First-principles data

- zincblende GaAs, O-H pair (O_As–H_i), charge +1, spin 1/2, about Cs symmetry, nucleus: As with 4 Ga at 2.45 Å, 6.09 Å from the atom with the most spin, mean of 2 alike: PBEsol on HSE06 geometries (remark: this charge is never the stable one; the isotropic part lacks core polarization; in a test radical the isotropic part was over 25% off the all-electron value) isotropic ⁷⁵As hyperfine coupling a 33.8 MHz, axial ⁷⁵As hyperfine coupling b (A∥ = a + 2b) 6.33 MHz
- 4H-SiC, As-Sc pair (AsSi–ScSi), 4H polytype, charge +1, spin 1/2, on the hexagonal site of Si and the quasi-cubic site of Si, about Cs symmetry, nucleus: As with 4 C at 1.88 to 1.94 Å, part of the defect, 5.11 Å from the atom with the most spin: r2SCAN on HSE06 geometries (remark: the isotropic part lacks core polarization; in a test radical the isotropic part was over 25% off the all-electron value) isotropic ⁷⁵As hyperfine coupling a 0.30 MHz, axial ⁷⁵As hyperfine coupling b (A∥ = a + 2b) 0.19 MHz